Calculated properties

Compound & Space group & Case & Functional & Remark & Surface energy γ [J m-2] \\
\hline
tantalum tetratelluride (TaTe$_{4}$) & #124 & (110) slab, 9.2 Å film & CHGNet 0.3.0 (machine-learned potential) & - & 0.01 \\
BiLiPd$_{2}$ (110) surface & #123 & 9.7 Å film & PBEsol & - & 0.49 \\
L11 NiCu & R-3m & (11-20) surface, 3.7 Å film & PBEsol & - & 2.44 \\
WAlN2 & P3m1 & (11-20) surface, 6.0 Å film & SevenNet-0 (machine-learned potential) & - & 1.05 \\
NaNiSe2 & C2/c & (001) surface, 7.3 Å film & PBEsol & - & 0.52 \\
nickel germanide (NiGe) & #59 & (010) slab, 5.0 Å film & PBEsol & doubtful: it includes the strain energy of another functional's geometry & 1.44 \\
CdCaF$_{4}$ (11-20) surface & #166 & 7.6 Å film & PBEsol & - & 0.59 \\
LaSi2NbO8 & I-4m2 & (100) surface, 10.3 Å film & PBEsol & - & 0.44 \\
tantalum diarsenide (TaAs$_{2}$) & #12 & (110) slab, 9.5 Å film & rSCAN & doubtful: it includes the strain energy of another functional's geometry & 1.44 \\
CuS2 & Pa-3 & (001) surface, 5.7 Å film & r2SCAN+rVV10 & doubtful: it includes the strain energy of another functional's geometry & 0.45 \\
Sn$_{3}$Y (111) surface & #221 & 13.3 Å film & optB86b-vdW & - & 0.64 \\
α-PbO2-type stannic oxide (100) surface & - & 9.5 Å film & LAK & doubtful: it includes the strain energy of another functional's geometry & 2.04 \\
FeCo & P-6m2 & (11-20) surface, 8.5 Å film & EAM (force field) & - & 2.02 \\
CdMgSSe (11-20) surface & #156 & 6.3 Å film & PBEsol & - & 0.46 \\
ZnMg$_{5}$O$_{6}$ (100) surface & #12 & 12.7 Å film & LDA+U & doubtful: it includes the strain energy of another functional's geometry & 1.19 \\
KNa2AsO4 & I-42m & (100) surface, 5.7 Å film & SevenNet-l3i5 (machine-learned potential) & - & 0.42 \\
germanium monotelluride (GeTe) & #194 & (10-10) slab, 18.4 Å film & PW91 & doubtful: it includes the strain energy of another functional's geometry & 0.22 \\
NiFeB$_{2}$ (100) surface & #31 & 6.1 Å film & RPBE & doubtful: it includes the strain energy of another functional's geometry & 2.86 \\
fluorite-type cobalt disilicide (111) surface & - & 18.4 Å film & PBEsol & - & 1.73 \\
monoclinic GaAlO$_{3}$ (100) surface & - & 17.7 Å film & LDA & doubtful: it includes the strain energy of another functional's geometry & 1.15 \\
γ-TaNO (110) surface & - & 7.4 Å film & MACE-MPA-0 (machine-learned potential) & - & 0.78 \\
Sc3InN4 & P21/m & (010) surface, 4.9 Å film & SCAN & doubtful: it includes the strain energy of another functional's geometry & 2.80 \\
NiPd (001) surface & #59 & 5.4 Å film & EAM (force field) & - & 1.75 \\
Ni$_{2}$KS$_{2}$ (101) surface & #139 & 3.7 Å film & PBE & - & 0.25 \\
NiPtGeSi (010) surface & #11 & 5.3 Å film & PBEsol & - & 1.70 \\
Ni$_{2}$Pt (001) surface & #10 & 6.3 Å film & PET-OMat-S (machine-learned potential) & - & 1.55 \\
chromium tantalate (CrTaO$_{4}$) & #31 & (100) slab, 7.6 Å film & MACE-MPA-0 (machine-learned potential) & - & 1.37 \\
orthorhombic molybdenum digermanide (100) surface & - & 9.5 Å film & PBEsol & - & 2.05 \\
cesium triiodide (CsI$_{3}$) & #62 & (010) slab, 10.2 Å film & LDA & doubtful: it includes the strain energy of another functional's geometry & 0.12 \\
Ru$_{2}$PAs (010) surface & #26 & 13.0 Å film & vdW-DF-cx & doubtful: it includes the strain energy of another functional's geometry & 2.40 \\
BiRh$_{2}$Zr$_{2}$Sb (11-20) surface & #160 & 4.5 Å film & PET-MAD-S 1.6 (machine-learned potential) & - & 1.50 \\
MgHg2Te3 & I-4m2 & (100) surface, 9.2 Å film & LAK & doubtful: it includes the strain energy of another functional's geometry & 0.22 \\